With RPBE//rev-vdW-DF2, we obtain for the elementary step cyclo[CCH<sub>2</sub>CH<sub>2</sub>CHCHCH<sub>2</sub>CHCH]* → cyclo[CCH<sub>2</sub>CH<sub>2</sub>CHCCH<sub>2</sub>CHCH]* + H* on the Rh(100) surface (remark: not checked against measurements) a ΔE<sub>rxn</sub> (species adsorbed separately) of -0.14 eV.

With RPBE, we obtain for cobalt substituted for silicon at the (101) twin boundary in C54-structured TiSi<sub>2</sub> (solute coverage of one atom per 0.80 nm², a < b < c setting) (remark: not checked against measurements) a solute segregation energy to the energetically preferred site from a substitutional site in bulk TiSi<sub>2</sub> (negative if bound) of -0.93 eV.

Calculations on As in an interstitial position in zinc-blende ZnTe with HSE06 hybrid DFT (remark: a lower state may be missing; a further charge may be stable; this method missed its lab check) yield an upper limit of the stable charge-state range of 1 e and a lower limit of the stable charge states of -1 e.

Calculations on a hydroxyl's O at interstitial H (charge -1; with two electrons trapped on metals) in amorphous oxide with a metal composition of In:Ga:Zn = 3:1:2 with r2SCAN meta-GGA (remark: such values missed their lab check; a learned potential made the glass; most sites may ionize in a larger cell; some sites aren't minima in HSE06; some sites include a lasting rearrangement of the glass; most sites are probably less stable than at charge +1) yield a ¹⁷O quadrupole coupling constant magnitude C_Q averaged over the 3 sites where the ¹⁷O bonds to 1 In, 1 Ga and 1 Zn of 5.08 MHz and a mean absolute ¹⁷O NQCC (C_Q) for the 3 sites with a first coordination shell of 1 In and 2 Zn of 5.28 MHz.